Calculated properties

Calculations on orthorhombic OsGa<sub>2</sub>(0 0 1) (space group Fddd) (t<sub>film</sub> = 4.3 Å) with hybrid DFT (HSE06) yield a calculated band gap of 0.00 eV. With hybrid DFT (HSE06), we obtain for tetragonal Zr<sub>4</sub>AuAg(1 1 0) (space group P4/mmm) (t<sub>film</sub> = 9.2 Å) a calculated band gap of 0.00 eV. With HSE06+D3(BJ), we obtain for rhombohedral GaSnTe (space group R-3m) a calculated band gap of 0.00 eV. With DFT (PBEsol), we obtain for tetragonal Y<sub>2</sub>Sb(1 0 0) (space group I4/mmm) (t<sub>film</sub> = 4.4 Å) a calculated band gap of 0.00 eV. With DFT (r2SCAN), we obtain for the (110) surface of Y3Co2Ni (space group P4/mmm) (7.0 Å film) a calculated band gap of 0.00 eV. Calculations on tetragonal Nb<sub>4</sub>VRu (space group P4/mmm) with DFT (r2SCAN) yield a calculated band gap of 0.00 eV. With hybrid DFT (HSE06), we obtain for monoclinic Zn<sub>3</sub>CdSSe<sub>2</sub>Te (space group Pm) a calculated band gap of 1.54 eV. With hybrid DFT (HSE06), we obtain for monoclinic Y<sub>5</sub>S<sub>6</sub> (space group C2/m) a calculated band gap of 0.00 eV.